An O atom (bonded to 3 In and 1 Ga; 3.29 Å from the defect) at an O vacancy (charge 0; the missing O was bonded to 1 In, 1 Ga and 2 Zn; nearest metals Ga at 1.7 Å, Zn at 1.8 Å, Zn at 2.3 Å, In at 2.4 Å and Zn at 3.2 Å) in InGaZnO<sub>4</sub> (amorphous) was studied in HSE06 on r²SCAN geometries (remark: such values missed their lab check; a learned potential made the glass; the sign means little, as η is near 1), where its nuclear quadrupole coupling constant C_Q of ¹⁷O equals -2.61 MHz. Within HSE06 on r²SCAN geometries, an O atom (bonded to 2 In and 2 Zn; 3.25 Å from the defect) at interstitial H (charge -1; as H on metal; nearest metals In at 1.9 Å, In at 2.1 Å, Ga at 2.2 Å, Zn at 3.0 Å and Zn at 3.1 Å) in amorphous In-Ga-Zn oxide (In:Ga:Zn = 5:1:3) (remark: such values missed their lab check; a learned potential made the glass; usually not the lowest form at this charge) is found to have a nuclear quadrupole coupling constant C_Q of ¹⁷O of -4.07 MHz. Within LAK on r²SCAN geometries, an O atom (neighbours In at 2.07 Å (which has 5 O), In at 2.12 Å (5 O), In at 2.16 Å (5 O); 2.6 Å from the defect) at an O vacancy (charge +2; the missing O was bonded to 3 In and 1 Zn; nearest metals Zn at 2.3 Å, In at 2.3 Å, In at 2.4 Å, In at 2.7 Å and Zn at 3.1 Å) in amorphous 10:1:1 indium-gallium-zinc oxide (remark: such values missed their lab check; a learned potential made the glass) is found to have a nuclear quadrupole coupling constant C_Q of ¹⁷O of 4.40 MHz and an electric field gradient asymmetry parameter of 0.28. Within LAK on r²SCAN geometries, an O atom (bonded to 3 Ga and 1 Zn at 1.88 to 2.21 Å) in amorphous In-Ga-Zn oxide (In:Ga:Zn = 1:3:2) (defect-free, quenched sample 7) (remark: such values missed their lab check; a learned potential made the glass) is found to have a nuclear quadrupole coupling constant C_Q of ¹⁷O of -2.32 MHz. Within r²SCAN, an O atom (bonded to 2 In and 1 Zn; 3.39 Å from the defect) at an O vacancy (charge 0; the missing O was bonded to 4 In; nearest metals In at 1.7 Å, In at 1.9 Å, In at 2.4 Å, In at 2.7 Å and In at 3.6 Å) in amorphous In-Ga-Zn oxide (In:Ga:Zn = 2:1:1) (remark: such values missed their lab check; a learned potential made the glass) is found to have a nuclear quadrupole coupling constant C_Q of ¹⁷O of -3.28 MHz and an electric field gradient asymmetry parameter of 0.73. An O atom (bonded to 2 In and 1 Ga; 3.91 Å from the defect) at interstitial H (charge -1; as H on metal; nearest metals In at 1.9 Å, In at 2.1 Å, In at 3.0 Å, Zn at 3.3 Å and Ga at 3.6 Å) in amorphous 4:2:3 indium-gallium-zinc oxide was studied in r²SCAN (remark: such values missed their lab check; a learned potential made the glass; usually not the lowest form at this charge), where its nuclear quadrupole coupling constant C_Q of ¹⁷O equals 4.61 MHz and its electric field gradient asymmetry parameter equals 0.79.